First-principles data

formula & symmetry & system & theory & calculated VBM–CBM gap [eV] \\
\hline
monoclinic AlNbO4 & C2/m & -1.5% uniaxial strain along [010] & rev-vdW-DF2 & 3.64 \\